crystal & symmetry & method & result \\
\hline
Pt$_{2}$In$_{2}$Te$_{5}$ & P-3, No. 147 & r2SCAN+rVV10 & mean atomic volume 29.8 Å³ per atom \\
FeScSe$_{3}$ & P-1, No. 2 & r2SCAN+rVV10 & calculated minimum direct band gap 0.58 eV \\
Nb$_{2}$Te$_{3}$ & C2/m, No. 12 & PBEsol+DMFT at 600 K with a fixed double counting, paramagnetic & charge gap of the paramagnetic DMFT solution 0.0 eV; DFT+DMFT mass enhancement factor 1.11; Sommerfeld constant per formula unit calculated within DMFT 6.4 mJ/(mol K²); largest DMFT instantaneous on-site magnetic moment (z component) 1.75 Bohr magnetons; largest screened local moment along one axis from paramagnetic DMFT 0.14 Bohr magnetons \\
Y(C2N3)(CN2) & Pnma & r2SCAN+rVV10 & net magnetic moment μ 0.00 μB/atom \\
MgB2O4 & C2/c & diffusion Monte Carlo on cohesion (with LDA's fixed nodes, against r2SCAN) & DMC correction to the cohesive energy -0.04 eV atom⁻¹ \\
Sr4HfSiO8 & Cmmm & r²SCAN & incompressibility 142 GPa \\
NaSrSb & P-62m, No. 189 & HSE & calculated band gap 1.58 eV \\
RbN & Immm, No. 71 & r2SCAN+rVV10 & calculated band gap 0.72 eV \\